DFT results

At the DFT (r2SCAN) level, Y3Ge4 in Cmcm (remark: metallic, and in good metals electrons carry most of the heat) shows a bulk-to-shear modulus ratio of 1.50, a longitudinal sound velocity vL of 5.04 km s⁻¹, a transverse sound velocity of 3.00 km s⁻¹, an average speed of sound of 3.32 km s⁻¹, a T_Debye of 352 K and a minimum lattice thermal conductivity κ_min of 0.78 W m-1 K-1.

According to DFT (r2SCAN), Sr4IrZn3 in Pmm2 (remark: metallic, and in good metals electrons carry most of the heat) has a bulk-to-shear modulus ratio of 2.12, a longitudinal sound velocity vL of 3.12 km s⁻¹, a transverse sound velocity of 1.68 km s⁻¹, an average speed of sound of 1.87 km s⁻¹, a T_Debye of 180 K and a minimum lattice thermal conductivity κ_min of 0.38 W m-1 K-1.

At the DFT (r2SCAN) level, Sr2AuIn7 in P4mm (remark: metallic, and in good metals electrons carry most of the heat) shows a bulk-to-shear modulus ratio of 2.71, a longitudinal sound velocity vL of 3.19 km s⁻¹, a transverse sound velocity of 1.59 km s⁻¹, an average speed of sound of 1.78 km s⁻¹, a T_Debye of 175 K and a minimum lattice thermal conductivity κ_min of 0.39 W m-1 K-1.

At the r²SCAN+U level, cobalt niobate in Pbcn shows a bulk-to-shear modulus ratio of 2.28, a longitudinal sound velocity vL of 6.81 km s⁻¹, a transverse sound velocity of 3.58 km s⁻¹, an average speed of sound of 4.00 km s⁻¹, a T_Debye of 529 K and a minimum lattice thermal conductivity κ_min of 1.5 W m-1 K-1.